gaseous W(NtBu), name: (tert-butylimido)tungsten
functional: binary-encounter-Bethe (BEB) theory on Hartree-Fock orbitals with an ωB97M-V threshold
remark: not checked against measurements; Hartree-Fock's electronic state may differ from DFT's
electron-impact ionisation rate coefficient for Maxwellian electrons at kT = 2 eV: 1.4e-15 m³/s
electron-impact ionisation rate coefficient for Maxwellian electrons at kT = 3 eV: 6.9e-15 m³/s
electron-impact ionisation rate coefficient for Maxwellian electrons at kT = 5 eV: 3.2e-14 m³/s
electron-impact ionisation rate coefficient for Maxwellian electrons at kT = 10 eV: 1.4e-13 m³/s

second transition state in the aqueous oxidation of the Ge-Ge bond of GeH(GeH3)F-GeH3 (a cluster model of germanium) by H2O2, 3 further explicit waters, etchant at 1 mol/L, multistep oxidation; at this point: 2 Ge-O bonds form, Ge-Ge breaks and O-O breaks
functional: B3LYP-D4/C-PCM
internuclear distance of the scissile Ge–Ge bond to the leaving group: 2.543 Å
imag. freq. (abs. value): 507 cm-1
d(Ge–O) of the forming bond: 3.183 Å
attack angle relative to the bond to the leaving group: 96 deg